DFT results

1. Cs2NaGaP2 (Ibam): r2SCAN+rVV10 minimum gallium–phosphorus bond distance d_min 2.45 angstrom, minimum sodium–phosphorus bond distance d_min 2.89 angstrom, minimum cesium–phosphorus bond distance d_min 3.46 angstrom
2. Tl4GeSiS6 (P1): r2SCAN+rVV10 6s orbital population per Tl atom (occupied states) 1.9, Tl 6s-band center vs. VBM (occupied states) -4.03 eV, 6p orbital population per Tl atom (occupied states) 0.9, 4s orbital population per Ge atom (occupied states) 1.2, Ge 4s-band center vs. VBM (occupied states) -10.05 eV, 4p orbital population per Ge atom (occupied states) 2.2
3. Ce6O5N (C2/m): r2SCAN meta-GGA 5d orbital population per Ce atom (occupied states) 1.7, normalized first moment of the occupied Ce 5d projected density of states about EF -3.29 eV, 4f orbital population per Ce atom (occupied states) 1.2, normalized first moment of the occupied Ce 4f projected density of states about EF -0.73 eV, 2p orbital population per O atom (occupied states) 4.7, normalized first moment of the occupied O 2p projected density of states about EF -5.55 eV
4. Ga2RhSc2 (P4/mbm): r2SCAN meta-GGA average Bader charge of Sc 1.54 e, average Bader charge of Rh -1.17 e, average Bader charge of Ga -0.95 e
5. AgBr4Cl (P-1): r2SCAN+rVV10 density-of-states mass of conduction electrons 4.3 m_e, effective conduction band density of states (300 K) 2.2e+20 cm^-3, energy separation between the two lowest conduction bands 0.00 eV, hole eff. mass 2.1 m_e, hole density-of-states effective mass 5.6 m_e, effective valence band density of states (300 K) 3.3e+20 cm^-3
6. NbV2C2 (R-3m): r2SCAN meta-GGA Nb 4d PDOS at EF (states/eV/Nb atom) 0.33, V 3d PDOS at EF (states/eV/V atom) 0.93, C 2p PDOS at EF (states/eV/C atom) 0.096
7. Be2LiK3H8 (P-3m1): r2SCAN + spin-orbit coupling spin splitting ΔEVB 0.00 meV, coefficient α of the SOC-induced valence-band spin splitting 0.00 eV Å, conduction-electron spin splitting 0.00 meV, spin-splitting strength α in the conduction band 0.00 eV Å
8. Zn2La8Si (C2/m): r2SCAN meta-GGA formation energy per atom -0.24 eV per atom
9. Pd6TaSb (P4/mmm): r2SCAN meta-GGA incompressibility 179 GPa
10. InTi6Si (P-6m2): r2SCAN meta-GGA plasma energy ħω_p 2.02 eV, root-mean-square Fermi velocity 2.00 ×10⁵ m/s, interconnect figure of merit ρλ 26.2 ×10⁻¹⁶ Ω m², lowest Drude plasma frequency 1.69 eV, highest plasma frequency ωp in any direction 2.56 eV, resistivity scaling figure of merit ρλ for the best axis 16.3 ×10⁻¹⁶ Ω m²
11. NpScAgSe4 (Imma): r2SCAN+rVV10 shifted to the HSE06 gap calculated absorption edge offset above Eg 0.18 eV, photon energy hν at the 10 per micron onset of direct absorption 2.36 eV, direct absorption coefficient at 589 nm 2.9 per μm, ideal PCE at 0.5 μm absorber thickness (direct transitions only) 21.0 %
12. Cu(BF4)2 (C2/m): r2SCAN+rVV10 crystal density 3.19 g/cm^3
13. AgKS2O7 (P-1): r2SCAN meta-GGA electric field gradient Vzz at K -1.33 ×10²¹ V/m², EFG asymmetry parameter η at the K site 0.79, K NQCC (absolute value) 1.94 MHz, highest pure quadrupole resonance frequency of potassium 1.07 MHz, electric field gradient Vzz at Ag 5.31 ×10²¹ V/m², EFG asymmetry parameter η at the Ag site 0.89
14. La5Ag2N2 (Ima2): r2SCAN+rVV10 electric field gradient Vzz at Ag 8.01 ×10²¹ V/m², EFG asymmetry parameter η at the Ag site 0.33
15. Pd2IrLa3 (Cmmm): r2SCAN meta-GGA optical absorption per unit volume of a small spherical particle in water between 400 and 700 nm 16 μm²/μm³, optical absorption per unit volume of a small spherical particle in water between 700 and 1350 nm 7.0 μm²/μm³
16. CdHg4Sc3 (R-3m): r2SCAN meta-GGA resistivity–mean free path product along the worst axis 23.2 ×10⁻¹⁶ Ω m²